Simulation summary

Compound & Symmetry & System & observed & Method & Remark & Result \\
\hline
Bi₂TeO₆ & Cmce & uniaxial [010] strain of +2%, laterally clamped & - & PBEsol & - & strain energy 1.957 meV per atom; uniaxial stress σ (positive in tension) 2.800 GPa \\
nickel pyrophosphate & C2/m & - & - & PBEsol+DMFT & - & max. long-lived d moment (PM state) 1.899 μ_B; largest instantaneous d-shell moment m_inst 1.926 μ_B \\
MgCuO₂ & I4mm & - & - & HSE06+D3(BJ) & doubtful & average DOS within approximately ±0.2 eV of the Fermi level 0.133 states/eV per atom \\
iron(II) bromide & C2/m & - & FeBr2 (CdI2 type, P-3m1): ordered moment 4.4 μB (for Fe, extrapolated to 0 K) & r2SCAN+rVV10 & not the ground state & isotropic shear modulus μ (Hill approximation) 9.28 GPa; Hill Young's modulus EH 24.77 GPa; largest local magnetic moment (spin contribution) 3.604 μ_B; Poisson's ratio from the Hill-averaged bulk and shear moduli 0.334 \\
NiAg₈ & I4/mmm & strained +6.75% in shear between [001] and [100] & - & WC & - & theoretical Eg 0.0 eV \\
RhCu₅Ir₃ & Imm2 & - & - & EV93 & - & theoretical Eg 0.0 eV \\
WIrNi₄ & F4̄3m & - & - & WC & - & average DOS within approximately ±0.2 eV of the Fermi level 1.062 states/eV per atom \\
Cr₂Ga₂SeS₅ & Cm & FM state & - & r2SCAN & - & net magnetization 0.6 μB per atom \\